{"formula": "clean (-111)-oriented monoclinic ZrO2 surface", "case": "surface O atom (bonded to 2 Zr, and to Hf of the adsorbate; level with the adsorbate-free surface's top heavy atom) beside the adsorbed product of the step Hf(NMe2)4 → Hf(NMe2)3* + NMe2*, surface coverage 0.75 nm⁻²", "xc": "r2SCAN+rVV10", "remark": "the product may have lower forms", "shortest bond length O-Zr [Å]": 2.07, "longest bond length O-Zr [Å]": 2.22, "bond length O-Hf (to the adsorbate) [Å]": 1.98}